Calculated properties

CuHg2BS4 (I-4, tetragonal) was studied in DFT (r2SCAN), where its mass density equals 6.53 g/cm^3, its energy above the convex hull of competing phases equals 35 meV/atom and its cohesive energy equals 3.15 eV atom⁻¹.

Within hybrid DFT (HSE06), NaBaSnTaO6 (F-43m, cubic) is found to have an atomic volume of 13 Å³ per atom.

Within DFT (r2SCAN), SrZr(PO4)2 (P-1, triclinic) is found to have an atomic volume of 13 Å³ per atom.

CsY3Ru8Ge4Si2As2 (P4/mmm, tetragonal) was studied in DFT (r2SCAN), where its shear modulus μ equals 51 GPa and its elastic modulus equals 129 GPa.